[HSE06-D3(BJ)//r2SCAN+rVV10 with a ωB97M-V cluster correction] α-quartz SiO2(0001) with 9.7 geminal silanols per nm², etch step (*O)2SiF2 + CF4(g) → (*O)SiF3 + *OCF3 (CF4 breaking the Si-O back bond), 1.44 nm² cell (remark: not checked against measurements): binding energy of the reactant to the surface (negative if bound) = -0.13 eV, E(product) − E(separated reactants) = 2.00 eV